Simulation summary

When the etch step *CuBr + *Br → CuBr2(g) (the Cu is an adatom, and takes Br from the terrace) on Br-covered Cu(100) (1.0 Br atoms per nm² on the terrace) (1.01 nm² surface cell) is calculated with transition-state theory on RPBE//r²SCAN+rVV10 (remark: not checked against measurements; a higher saddle may lie on the way; the products lie above the transition state), the decimal logarithm of the rate constant for surmounting the barrier (s⁻¹) at T = 25 °C is 10.0, the decimal logarithm of the rate constant for surmounting the barrier (s⁻¹) at T = 250 °C is 11.0 and the decimal logarithm of the rate constant for surmounting the barrier (s⁻¹) at T = 600 °C is 11.5.